Crystal & Space group & System & Theory & Remark & Result \\
\hline
Ti2VTa2C5 & R-3m & biaxially strained by -1.5% in the (0001) plane & r2SCAN meta-GGA & doubtful: the k-mesh, or the interpolation on it, may be too coarse & density of states N(E) averaged over approximately E_F ± 0.2 eV 0.303 states/eV per atom \\
Pt2Mo-type MoNi2 & Immm & biaxially strained by +2% in the (001) plane & DFT (PBEsol) & - & density of states N(E) averaged over approximately E_F ± 0.2 eV 0.724 states/eV per atom; average v_F 3.920 10⁵ m/s; E(ε) − E(0) 13.38 meV atom⁻¹; average in-plane normal stress (+ tensile, − compressive) 9.026 GPa \\